Computed values

r2SCAN predicts that MgMnPt2 (space group Pmmm) (+2.25% uniaxial strain along [110]) has a near-Fermi-level density of states (DOS, window half-width ≈ 0.4 eV) of 0.274 states/eV per atom, a maximum phonon frequency at Γ (simulation cell) of 300.1 cm⁻¹, a max. atomic spin moment ms of 4.222 μB and a uniaxial tensile stress (negative in compression) of 3.020 GPa.
HSE06 gives triclinic Bi4Al3GaO12 (space group P-1) (lattice fixed to that of Y4Al3GaO12) a calculated E_gap of 3.81 eV.
PBEsol gives hexagonal Ta5VN6 (space group P-6) a c44 of 194.2 GPa, a ν_VRH of 0.251, a longitudinal sound speed in the polycrystalline material of 6.568 km/s, a transverse elastic wave velocity in the polycrystal of 3.787 km/s and a Debye temperature from elastic wave velocities of 565.0 K.
rVV10 predicts that In2Ga2S3Se (space group P3m1) (at 4.5 GPa) (remark: without LO-TO splitting) has an ω_max(Γ) of 334 cm⁻¹.